{"formula": "oxygen vacancy with incorporated fluorine near the interface between amorphous Al2O3 and the amorphous InGaZnO4 beneath it", "case": "2.0 Å into the amorphous Al2O3 from interface 2", "xc": "DFT-HSE06", "remark": "one site in one model; a lower structure may be missing; not checked against measurements", "passivation reaction energy referenced to F2 molecules, with the Fermi level at mid-gap of amorphous InGaZnO4 (negative = exothermic) [eV]": -3.13, "passivation energy relative to HF less 1/2 H2, EF at midgap of amorphous InGaZnO4 (negative if exothermic) [eV]": -0.22}
{"formula": "oxygen vacancy with incorporated fluorine near the interface between amorphous HfO2 and the amorphous In3GaZn2O8 beneath it", "case": "2.0 Å into the amorphous HfO2 from interface 1", "xc": "HISS", "remark": "one site in one model; a lower structure may be missing; not checked against measurements", "passivation reaction energy referenced to F2 molecules, with the Fermi level at mid-gap of amorphous In3GaZn2O8 (negative = exothermic) [eV]": -2.69, "passivation energy relative to HF less 1/2 H2, EF at midgap of amorphous In3GaZn2O8 (negative if exothermic) [eV]": 0.35}
{"formula": "defect complex V_O + 2 F near the heterointerface of an amorphous Al2O3 film on amorphous InGaZn4O7", "case": "0.4 Å into the amorphous Al2O3 from interface 2", "xc": "HISS", "remark": "one site in one model; a nearby site is lower; a lower state of another sort isn't counted; includes a wider rearrangement of the stack; an unsure charge correction; a lower structure may be missing; not checked against measurements", "passivation reaction energy referenced to F2 molecules, with the Fermi level at mid-gap of amorphous InGaZn4O7 (negative = exothermic) [eV]": -5.58, "passivation reaction energy using 2 HF as the source and giving off H2 (negative for exothermic), with EF at mid-gap of amorphous InGaZn4O7 [eV]": 0.50}
{"formula": "defect complex V_O + 2 F near the heterointerface of an amorphous HfO2 film on amorphous InGaZn4O7", "case": "0.2 Å into the amorphous HfO2 from interface 1", "xc": "HISS", "remark": "one site in one model; the defect moves or rebonds away from this site; a lower structure may be missing; not checked against measurements", "passivation reaction energy referenced to F2 molecules, with the Fermi level at mid-gap of amorphous InGaZn4O7 (negative = exothermic) [eV]": -3.58, "passivation reaction energy using 2 HF as the source and giving off H2 (negative for exothermic), with EF at mid-gap of amorphous InGaZn4O7 [eV]": 2.50}
{"formula": "Ga dangling bond (backed by three As) with added F near the interface of Al2O3 on In0.5Ga0.5As(110)", "case": "1.1 Å into the In0.5Ga0.5As from interface 1, the upper (110) face of In0.5Ga0.5As against Al2O3", "xc": "HISS", "remark": "one site in one model; the site was built around H, so may be tight; a lower structure may be missing; the passivant also bonds to other atoms; not checked against measurements", "passivation reaction energy relative to F2 molecules, with the Fermi level at In0.5Ga0.5As midgap (negative if exothermic) [eV]": -4.60, "passivation reaction energy (negative if exothermic) from HF, releasing 1/2 H2 (Fermi level at mid-gap of In0.5Ga0.5As) [eV]": -1.56}
{"formula": "Si_3≡Si• + F near the Al2O3/Si(001) interface", "case": "0.9 Å into the Si from interface 1, the upper (001) face of Si against Al2O3", "xc": "DFT-HSE06", "remark": "one site in one model; the site was built around H, so may be tight; a lower structure may be missing; the passivant also bonds to other atoms; not checked against measurements", "ΔE_rxn for passivation (ref. molecular F2, EF at Si midgap, neg. = exothermic) [eV]": -4.48, "E(products) − E(reactants) for passivation by HF yielding 1/2 H2, with εF at silicon midgap [eV]": -1.57}
{"formula": "Si dangling bond (backed by two Si and one Ge) with added F near the interface of HfO2/SiO2 on Si0.5Ge0.5(001) strained to Si", "case": "0.6 Å into the Si0.5Ge0.5 from interface 1, the upper (001) face of Si0.5Ge0.5 against SiO2", "xc": "DFT-HSE06", "remark": "one site in one model; the site was built around H, so may be tight; a lower structure may be missing; not checked against measurements", "passivation reaction energy relative to F2 molecules, with the Fermi level at Si0.5Ge0.5 midgap (negative if exothermic) [eV]": -4.83, "passivation reaction energy (negative if exothermic) from HF, releasing 1/2 H2 (Fermi level at mid-gap of Si0.5Ge0.5) [eV]": -1.93}
{"formula": "an O vacancy with added 2 F near the interface of amorphous Al2O3 on amorphous SiO2", "case": "1.2 Å into the amorphous Al2O3 from interface 1", "xc": "DFT-r2SCAN", "remark": "one site in one model; a nearby site is lower; a lower state of another sort isn't counted; includes a wider rearrangement of the stack; a lower structure may be missing; not checked against measurements", "passivation reaction energy referenced to F2 molecules, with the Fermi level at mid-gap of amorphous Al2O3 (negative = exothermic) [eV]": -10.74, "passivation reaction energy using 2 HF as the source and giving off H2 (negative for exothermic), with EF at mid-gap of amorphous Al2O3 [eV]": -5.10}